Computed values

Crystal & Case & Method & Remark & Result \\
\hline
a-HfO$_{2}$ (6.7 OH nm⁻²) bearing O-Ru(cymene)(chd·H)* from O-H* + Ru(cymene)(chd) → O-Ru(cymene)(chd·H)* & reaction Ru(cymene)(chd·H)* + H2 → Ru(chd·H)(H2)* + cymene (with the co-reactant's H-H bond parted), lateral cell area: 1.19 nm² & optB88-vdW//r2SCAN+rVV10 & not checked against measurements; a structure isn't fully relaxed; one patch of a glass that a learned potential made & reaction energy before product desorption, relative to the separated reactants 0.04 eV; ΔE$_{r}$ for non-interacting reactants going to non-interacting products 1.00 eV; annealed-surface reaction energy, separated reactants to separated products 0.55 eV; gaseous product desorption energy 0.96 eV \\
bare Cu(111) slab & reaction AlHMe2 → AlHMe* + Me* (AlHMe2 = hydridodimethylaluminium) at a full inhibitor layer of butanethiol (bound by BuSH → C4H9S* + ½ H2; 6.1 per nm²), lateral cell area: 1.48 nm² & rev-vdW-DF2//r2SCAN+rVV10 & not checked against measurements; the inhibitors move aside, over an unknown barrier & reaction energy before product desorption, relative to the separated reactants 0.83 eV \\
bare W(110) slab & reaction Hf(NO3)4 → HfN4O12* (with its ring open) at a full inhibitor layer of butanethiol (bound by BuSH → C4H9S* + ½ H2; 6.1 per nm²), less one molecule per cell,, lateral cell area: 1.48 nm² & optB88-vdW//r2SCAN+rVV10 & not checked against measurements; other bonds change too; the inhibitors move aside, over an unknown barrier; the reference layer relaxed to a lower form & reaction energy before product desorption, relative to the separated reactants -10.47 eV \\
model of the native oxide film on cobalt, wurtzite CoO(0001) with bridging OH at a surface density of 5.7 nm⁻² & reaction MoCl5 → MoCl4* + Cl* at a full inhibitor layer of butylphosphonic acid (bound by BuPO3H2 → PC4H10O3* + H*; 2.8 per nm²), lateral cell area: 1.40 nm² & r2SCAN+rVV10 & not checked against measurements; a product has no bond to the surface, and might desorb; other bonds change too & reaction energy before product desorption, relative to the separated reactants -2.13 eV \\
amorphous WO$_{3}$ with 4.1 OH per nm² (a model of tungsten's native oxide) on which MoO$_{2}$Br$_{2}$ has reacted with a surface O-H* to give O-MoO$_{2}$Br* and HBr & reaction MoO2Br* + H2 → (MoO2Br·H2)* (with its H-H bond parted), lateral cell area: 1.46 nm² & rev-vdW-DF2//r2SCAN+rVV10 & not checked against measurements; one patch of a glass that a learned potential made; the path was followed in a higher electronic state & reaction energy before product desorption, relative to the separated reactants 0.04 eV \\
TiN(111), with a full layer of O in the places of the next N, and H on one O in three & reaction CoCp(CO)2 → Co(C5H5)(CO)* + CO (CoCp(CO)2 = dicarbonyl(cyclopentadienyl)cobalt), 0.93 nm² cell & r2SCAN+rVV10 & not checked against measurements & ΔE$_{r}$ for non-interacting reactants going to non-interacting products 1.12 eV \\
a-Si$_{3}$N$_{4}$ slab terminated by NH$_{2}$ (4.3 nm⁻²) and NH (4.3 nm⁻²) & reaction NH2* + ethanedithiol → C2H5S2* + NH3 (ethanedithiol = 1,2-ethanedithiol), lateral cell area: 1.16 nm² & rev-vdW-DF2//r2SCAN+rVV10 & not checked against measurements; its edge-sharing tetrahedra may be unusually reactive; one patch of a glass that a learned potential made; the slab has a lower form & reaction energy before product desorption, relative to the separated reactants -0.72 eV; gaseous product desorption energy 0.49 eV \\
bare Co(0001) & reaction C4H7O* + H2O → butanal + OH* at a full inhibitor layer of butanal (bound by butanal → C4H7O* + ½ H2; 6.1 per nm²), 1.47 nm² cell & optB88-vdW//r2SCAN+rVV10 & r2SCAN+rVV10 missed its lab check on layers' densities and losses & reaction energy before product desorption, relative to the separated reactants 0.84 eV; annealed-surface reaction energy, separated reactants to separated products 0.57 eV \\
hexagonal La$_{2}$O$_{3}$(0001) surface with a hydroxyl density of 10.0 OH/nm² & reaction Ru(tmm)(CO)3 → RuC7H6O3* (in which the surface's O-H bond parts; Ru(tmm)(CO)3 = tricarbonyl(trimethylenemethane)ruthenium) at a full inhibitor layer of butanethiol (bound by BuSH + OH* → C4H9S* + H2O; 5.8 per nm²), less one molecule per cell,, lateral cell area: 1.20 nm² & ωB97M-V//r2SCAN+rVV10 & not checked against measurements; other bonds change too; the slab has a lower form; the surface has many forms, and lower ones may exist & reaction energy before product desorption, relative to the separated reactants 1.54 eV \\
amorphous SiO$_{2}$ surface with an OH density of 4.1 nm⁻² & reaction [C6H5O3P]H* + Ru(EtCp)2 → [C6H5O3P]Ru(EtCp)* + EtCpH (Ru(EtCp)2 = bis(ethylcyclopentadienyl)ruthenium) at a full inhibitor layer of phenylphosphonic acid (bound by PhPO3H2 + OH* → PC6H6O3* + H2O; 3.4 per nm²), less one molecule per cell,, lateral cell area: 1.45 nm² & optB88-vdW//r2SCAN+rVV10 & not checked against measurements; one patch of a glass that a learned potential made; the slab has a lower form & reaction energy before product desorption, relative to the separated reactants -0.05 eV \\
bare Mo(110) slab & reaction [C8H17O3P]H* + MoCl5 → [C8H17O3P]MoCl4* + HCl at a full inhibitor layer of octylphosphonic acid (bound by OctPO3H2 → PC8H18O3* + ½ H2; 5.9 per nm²), less one molecule per cell,, lateral cell area: 1.54 nm² & r2SCAN+rVV10 & not checked against measurements; the reference layer relaxed to a lower form & ΔE$_{r}$ for non-interacting reactants going to non-interacting products 0.02 eV \\
a-MoO$_{3}$ surface (4.1 OH nm⁻²) representing the native oxide of molybdenum & reaction [C5H4N]H* + MoCl5 → [C5H4N]MoCl4* + HCl at a full inhibitor layer of pyridine (bound by pyridine → C5H4N* + H*; 2.0 per nm²), lateral cell area: 1.46 nm² & HSE06-D3(BJ)//r2SCAN+rVV10 & not checked against measurements; a structure isn't fully relaxed; its electronic state is in doubt; may be too low, as electrons probably enter the slab's coarsely sampled conduction band; one patch of a glass that a learned potential made & reaction energy before product desorption, relative to the separated reactants -1.11 eV \\
OH- and H-passivated Si(100)-(2×1) with one of each on every dimer and the OH groups lined up on a single side of the row & reaction Si-H* + RuCp2 → Si-Ru(C5H5)* + CpH (with further changes of bonds; RuCp2 = bis(cyclopentadienyl)ruthenium), lateral cell area: 1.18 nm² & r2SCAN+rVV10 & not checked against measurements & annealed-surface reaction energy, separated reactants to separated products 0.42 eV \\
bare cubic-phase TaN(100) with a distortion & reaction C2H3O2* → CH3* + CO2 at a full inhibitor layer of acetic acid (bound by AcOH → C2H3O2* + ½ H2; 5.2 per nm²), lateral cell area: 1.54 nm² & r2SCAN+rVV10 & this method missed its lab check on layers' densities and losses; a structure isn't fully relaxed; the ideal slab's distortion is peculiar to this cell & reaction energy to the separated products 2.82 eV; gaseous product desorption energy 0.68 eV \\
amorphous Al$_{2}$O$_{3}$ (7.2 OH nm⁻²) after the ligand exchange O-H* + RuCp2 → O-Ru(C$_{5}$H$_{5}$)* + CpH & reaction Ru(C5H5)* + H2 → RuH* + CpH, lateral cell area: 1.11 nm² & optB88-vdW//r2SCAN+rVV10 & not checked against measurements; one patch of a glass that a learned potential made; the slab has a lower form & reaction energy before product desorption, relative to the separated reactants 0.28 eV; ΔE$_{r}$ for non-interacting reactants going to non-interacting products 3.84 eV; annealed-surface reaction energy, separated reactants to separated products 3.31 eV; gaseous product desorption energy 3.57 eV \\
amorphous Si2N2O with 1.7 NH2, 3.4 OH and 3.4 NH per nm² & reaction Ru(dmbd)(CO)3 → Ru(dmbd)(CO)2* + CO (Ru(dmbd)(CO)3 = tricarbonyl(2,3-dimethylbutadiene)ruthenium), 1.18 nm² cell & optB88-vdW//r2SCAN+rVV10 & not checked against measurements; its edge-sharing tetrahedra may be unusually reactive; one patch of a glass that a learned potential made; the slab has a lower form & reaction energy before product desorption, relative to the separated reactants 0.44 eV; ΔE$_{r}$ for non-interacting reactants going to non-interacting products 0.70 eV; gaseous product desorption energy 0.26 eV \\